* Hf3NbTi2C6 in C2/m, neutral Nb-on-Hf antisite (site 1 of 2), 24-atom cell: HSEsol density of states within about 0.4 eV of the Fermi level 0.177 states/eV per atom
* Zr2V3Ir in R-3m, Pt_Ir, dopant: Pt, 25%: DFT-PBEsol (remark: doubtful: the average over energy may be far from the value at the Fermi level itself, and can even change the other way) density of states within about 0.4 eV of the Fermi level 0.916 states/eV per atom
* Ca2Fe2Ge2N in C2/m, O_N, 1 out of 4: DFT-r2SCAN density of states within about 0.4 eV of the Fermi level 0.509 states/eV per atom, spin polarisation near the Fermi level -23.44 %, net spin moment of the cell 22.68 μB, largest spin moment on one atom 2.765 μB
* SrMgPd5P2 in P4/mmm, Se_P, 1 out of 8: DFT-HSE06 density of states within about 0.4 eV of the Fermi level 0.246 states/eV per atom